Calculated properties

Sc9Mg3O2 (P-3m1); r2SCAN+rVV10 (remark: the magnetic order is undecided); largest atomic moment 0.03 μB; magnetisation 0.02 T; size of the spin polarisation at Fermi level 11 %; lead of parallel spins over the best other order 0.0 meV per magnetic atom